{"compound": "4H-SiC", "space_group": "P63mc", "system": "Mg_Si center, 4H polytype, quasi-cubic (k) Si site, charge -2, no free-carrier scattering, 1e20 defects/cm³, averaged over directions", "method": "PBEsol (partly with r2SCAN force constants) + T-matrix and Boltzmann transport", "remark": "the same calculation in r2SCAN missed its lab check on dopants that give free carriers; the defect's scattering is probably a little low", "lattice thermal conductivity at 300 K with a boundary scattering length of 20 nm [W m-1 K-1]": 26.4, "lattice thermal conductivity at 300 K with a boundary scattering length of 100 nm [W m-1 K-1]": 62.8, "lattice thermal conductivity at 300 K with a boundary scattering length of 1000 nm [W m-1 K-1]": 142}
{"compound": "zincblende GeSi", "space_group": "F-43m", "system": "Mn_Si center, ordered model, neutral, 3 unpaired electrons", "method": "r2SCAN + T-matrix and Boltzmann transport", "remark": "this method missed its lab check; leaves out scattering by the defect's spin or reorientation; rough, as it's largely extrapolated to long waves; rough, as its electronic state depends on the k-points; the real, disordered material conducts heat much less well; sensitive to a small gap between the defect's levels", "phononic thermal conductivity at 300 K with 1 × 10²¹ defects per cubic centimetre [W m-1 K-1]": 8.70}
{"compound": "cubic diamond (C)", "system": "N_i center, charge +1, no free-carrier scattering, 1e20 defects/cm³", "method": "r2SCAN + T-matrix and Boltzmann transport", "remark": "this method missed its lab check on dopants that give free carriers", "lattice thermal conductivity at 300 K with a boundary scattering length of 20 nm [W m-1 K-1]": 59.6, "lattice thermal conductivity at 300 K with a boundary scattering length of 100 nm [W m-1 K-1]": 148, "lattice thermal conductivity at 300 K with a boundary scattering length of 1000 nm [W m-1 K-1]": 263}
{"compound": "zincblende GaAs", "space_group": "F-43m", "system": "H_As center, charge -2, H relaxed off the site, like an interstitial beside a vacancy, no free-carrier scattering", "method": "PBEsol (partly with r2SCAN force constants) + T-matrix and Boltzmann transport", "remark": "the same calculation in r2SCAN missed its lab check on dopants that give free carriers; the defect's scattering is probably a little low; may not be converged in the phonon mesh; from a small supercell, whose images affect the defect strongly; rough, as an atom is too loosely held to be harmonic; rough, as it relaxed to another structure than r2SCAN's; that move may be an artifact of one k-point; rough, as its distortion may be an artifact of one k-point", "300 K lattice thermal conductivity at a defect density of 1E17 cm-3 [W m-1 K-1]": 35.6, "lattice thermal conductivity κL (300 K, 1e18 defects/cm³) [W m-1 K-1]": 33.6, "300 K lattice thermal conductivity at a defect density of 1E19 cm-3 [W m-1 K-1]": 24.8, "300 K lattice thermal conductivity at a defect density of 1E20 cm-3 [W m-1 K-1]": 9.78}
{"compound": "B3 AlP", "system": "phosphorus vacancies, charge +3, no free-carrier scattering", "method": "PBEsol (partly with r2SCAN force constants) + T-matrix and Boltzmann transport", "remark": "the same calculation in r2SCAN missed its lab check on dopants that give free carriers; the defect's scattering is probably a little low; a lower structure may have been missed; this charge state may not be the stable one", "300 K lattice thermal conductivity at a defect density of 1E17 cm-3 [W m-1 K-1]": 82.4, "lattice thermal conductivity κL (300 K, 1e18 defects/cm³) [W m-1 K-1]": 80.1, "300 K lattice thermal conductivity at a defect density of 1E19 cm-3 [W m-1 K-1]": 64.7, "300 K lattice thermal conductivity at a defect density of 1E20 cm-3 [W m-1 K-1]": 31.3, "phononic thermal conductivity at 300 K with 1 × 10²¹ defects per cubic centimetre [W m-1 K-1]": 10.4}
{"compound": "zinc-blende InAs", "space_group": "F-43m", "system": "interstitial Cu, charge +1, no free-carrier scattering", "method": "HSE06 (partly with r2SCAN force constants) + T-matrix and Boltzmann transport", "remark": "the same calculation in r2SCAN missed its lab check on dopants that give free carriers; the defect's scattering is probably a little low; rough, as an atom is too loosely held to be harmonic", "300 K lattice thermal conductivity at a defect density of 1E17 cm-3 [W m-1 K-1]": 27.2, "lattice thermal conductivity κL (300 K, 1e18 defects/cm³) [W m-1 K-1]": 27.0, "300 K lattice thermal conductivity at a defect density of 1E19 cm-3 [W m-1 K-1]": 25.0, "300 K lattice thermal conductivity at a defect density of 1E20 cm-3 [W m-1 K-1]": 16.9, "phononic thermal conductivity at 300 K with 1 × 10²¹ defects per cubic centimetre [W m-1 K-1]": 7.14}
{"compound": "ZnInGaO4", "space_group": "R3m", "system": "Al_In center, ordered model, neutral, averaged over directions", "method": "r2SCAN + T-matrix and Boltzmann transport", "remark": "this method missed its lab check; the real, disordered material conducts heat much less well", "300 K lattice thermal conductivity at a defect density of 1E17 cm-3 [W m-1 K-1]": 24.8, "lattice thermal conductivity κL (300 K, 1e18 defects/cm³) [W m-1 K-1]": 24.7, "300 K lattice thermal conductivity at a defect density of 1E19 cm-3 [W m-1 K-1]": 24.5, "300 K lattice thermal conductivity at a defect density of 1E20 cm-3 [W m-1 K-1]": 22.9, "phononic thermal conductivity at 300 K with 1 × 10²¹ defects per cubic centimetre [W m-1 K-1]": 16.0}
{"compound": "MgO", "space_group": "Fm-3m", "system": "interstitial P, charge +3, no free-carrier scattering, 1e20 defects/cm³", "method": "r2SCAN + T-matrix and Boltzmann transport", "remark": "this method missed its lab check on dopants that give free carriers; the defect's scattering is probably a little low", "phonon thermal conductivity at 300 K including only the defect's force-constant perturbation and not its mass [W m-1 K-1]": 31.1}
{"compound": "diamond-cubic Ge", "space_group": "Fd-3m", "system": "Li on Ge's site, charge -1, 2 unpaired electrons, no free-carrier scattering, 1e20 defects/cm³", "method": "PBEsol (partly with r2SCAN force constants) + T-matrix and Boltzmann transport", "remark": "the same calculation in r2SCAN missed its lab check on dopants that give free carriers; leaves out scattering by the defect's spin or reorientation; rough, as its electronic state depends on the k-points; the host's gap nearly or wholly closes in this functional; rough, as an atom is too loosely held to be harmonic", "lattice thermal conductivity at 300 K with defect scattering from the mass difference only [W m-1 K-1]": 43.4, "phonon thermal conductivity at 300 K with defect-induced force-constant changes but no mass difference [W m-1 K-1]": 17.9}
{"compound": "BN", "space_group": "F-43m", "system": "P on B's site, neutral, 1e20 defects/cm³", "method": "HSE06 (partly with r2SCAN force constants) + T-matrix and Boltzmann transport", "remark": "the same calculation in r2SCAN missed its lab check; from a small supercell, whose images affect the defect strongly", "lattice thermal conductivity at 300 K with defect scattering from the mass difference only [W m-1 K-1]": 539, "phonon thermal conductivity at 300 K with defect-induced force-constant changes but no mass difference [W m-1 K-1]": 481}
{"compound": "diamond cubic Si", "system": "H_i center, charge -1, no free-carrier scattering, 1e20 defects/cm³", "method": "r2SCAN + T-matrix and Boltzmann transport", "remark": "this method missed its lab check on dopants that give free carriers", "phonon thermal conductivity at 300 K including only the defect's force-constant perturbation and not its mass [W m-1 K-1]": 125}
{"compound": "zincblende AlAs", "space_group": "F-43m", "system": "Ni_i center, neutral, 1e20 defects/cm³", "method": "HSE06 (partly with r2SCAN force constants) + T-matrix and Boltzmann transport", "remark": "the same calculation in r2SCAN missed its lab check; rough, as an atom is too loosely held to be harmonic", "phonon thermal conductivity at 300 K including only the defect's force-constant perturbation and not its mass [W m-1 K-1]": 52.8}
{"compound": "zinc-blende BP", "space_group": "F-43m", "system": "C on B's site, charge +1, no free-carrier scattering, 1e20 defects/cm³", "method": "r2SCAN + T-matrix and Boltzmann transport", "remark": "this method missed its lab check on dopants that give free carriers", "lattice thermal conductivity at 300 K with a boundary scattering length of 20 nm [W m-1 K-1]": 33.5, "lattice thermal conductivity at 300 K with a boundary scattering length of 100 nm [W m-1 K-1]": 101, "lattice thermal conductivity at 300 K with a boundary scattering length of 1000 nm [W m-1 K-1]": 257}
{"compound": "alpha-Al2O3", "space_group": "R-3c", "system": "Sb_Al center, charge -2, Sb relaxed off the site, no free-carrier scattering, 1e20 defects/cm³, averaged over directions", "method": "PBEsol (partly with r2SCAN force constants) + T-matrix and Boltzmann transport", "remark": "the same calculation in r2SCAN missed its lab check on dopants that give free carriers; may not be converged in the phonon mesh; the change in the bonds probably reaches beyond the atoms calculated", "lattice thermal conductivity at 300 K with defect scattering from the mass difference only [W m-1 K-1]": 28.0}
{"compound": "rutile SnO2", "space_group": "P42/mnm", "system": "H on O's site, charge +1, no free-carrier scattering, averaged over directions", "method": "r2SCAN + T-matrix and Boltzmann transport", "remark": "this method missed its lab check on dopants that give free carriers; the defect's scattering is probably a little low; rough, as a distortion around the defect is nearly unstable", "300 K lattice thermal conductivity at a defect density of 1E17 cm-3 [W m-1 K-1]": 47.1, "lattice thermal conductivity κL (300 K, 1e18 defects/cm³) [W m-1 K-1]": 46.7, "300 K lattice thermal conductivity at a defect density of 1E19 cm-3 [W m-1 K-1]": 43.7, "300 K lattice thermal conductivity at a defect density of 1E20 cm-3 [W m-1 K-1]": 31.1, "phononic thermal conductivity at 300 K with 1 × 10²¹ defects per cubic centimetre [W m-1 K-1]": 12.9}
{"compound": "wurtzite GaN", "space_group": "P63mc", "system": "B_N center, charge +4, B relaxed off the site, like an interstitial beside a vacancy, no free-carrier scattering, 1e20 defects/cm³, averaged over directions", "method": "HSE06 (partly with r2SCAN force constants) + T-matrix and Boltzmann transport", "remark": "the same calculation in r2SCAN missed its lab check on dopants that give free carriers; the defect's scattering is probably a little low; from a small supercell, whose images affect the defect strongly; the force constants are rough", "lattice thermal conductivity at 300 K with a boundary scattering length of 20 nm [W m-1 K-1]": 11.7, "lattice thermal conductivity at 300 K with a boundary scattering length of 100 nm [W m-1 K-1]": 18.8, "lattice thermal conductivity at 300 K with a boundary scattering length of 1000 nm [W m-1 K-1]": 27.5}